ωB97X-D3(BJ) gives NbI5 + TiCl4 → NbClI4 + TiCl3I (gas-phase ligand exchange) a r(Nb–I) of the reacting bond in the first reactant of 2.60 Å, a Mayer bond order of the reacting Nb-I bond in the first reactant of 1.27, a Hirshfeld charge of Nb in the first reactant of 0.46 e, a Ti–Cl interatomic distance for the bond undergoing reaction in the second reactant of 2.16 Å, a Mayer bond index for the Ti-Cl bond that reacts in the second reactant of 1.20 and a Hirshfeld partial charge on the Ti atom of the second reactant of 0.42 e.

ωB97X-D3(BJ) gives NbI5 + BCl3 → NbClI4 + BCl2I (gas-phase ligand exchange) a r(Nb–I) of the reacting bond in the first reactant of 2.60 Å, a Mayer bond order of the reacting Nb-I bond in the first reactant of 1.27, a Hirshfeld charge of Nb in the first reactant of 0.46 e, a B–Cl interatomic distance for the bond undergoing reaction in the second reactant of 1.74 Å, a Mayer bond index for the B-Cl bond that reacts in the second reactant of 1.33 and a Hirshfeld partial charge on the B atom of the second reactant of 0.16 e.